First-principles data

* UNbC2 in R-3m, compare: elements: GGA-PBEsol PBEsol equilibrium volume 12.53 Å^3/atom, E_f (PBEsol) -0.465 eV per atom, largest atomic magnetic moment calculated with the PBEsol functional 0.00 μ_B
* Ga₂GeSe in No. 122, compare: mixture: GGA-PBEsol PBEsol equilibrium volume 23.60 Å^3/atom, E_f (PBEsol) -0.265 eV per atom